We ran hybrid DFT (HSE06) on MgPb4Se5 in R3m, no. 160 and found that its calculated band gap is 1.17 eV.
When KCN in Pmmn is calculated with revPBE0, the calculated band gap is 7.92 eV.
When In3Ga2Sb5 in Cm, no. 8 is calculated with MN15, the calculated band gap is 0.83 eV.
We ran DFT (r2SCAN) on HfIn2Al in I-4m2 and found that its calculated band gap is 0.00 eV.
We ran WC on MgZrAuPd in F-43m, no. 216 and found that its calculated band gap is 0.00 eV.
We ran LAK on Mo2VSi6 in C222, no. 21 and found that its calculated band gap is 0.00 eV.
We ran TPSSh on Sc2InAlN4 in P4mm, no. 99 (+1.5% biaxial strain in the (001) plane) and found that its calculated band gap is 1.05 eV.
When Al3BP3As in Pmm2, no. 25 (-1.5% biaxial strain in the (001) plane) is calculated with DD-RSH-CAM, the calculated band gap is 1.28 eV.